Simulation summary

bare Au(111), ordered monolayer of the carboxylic acid C5H10O2 (R-COOH → RCOO* + ½ H2, R = butyl), 3.92 molecules per nm², 2 per cell
functional: BEEF-vdW on rev-vdW-DF2 geometries
remark: not checked against measurements; without the herringbone reconstruction
reaction energy per molecule relative to the uncoated surface and gas-phase molecules (negative = favorable): 0.35 eV
surface work function prior to functionalisation: 5.39 eV

dissociative electron ionisation of an isolated WH₂Cl₄ molecule giving neutral WH₂Cl₃, Cl⁺ and 2 outgoing electrons
functional: CCSD(T)//ωB97X-D3(BJ)
remark: not checked against measurements; a structure keeps a stray imaginary mode
thermochemical reaction threshold ΔE(0 K): 15.57 eV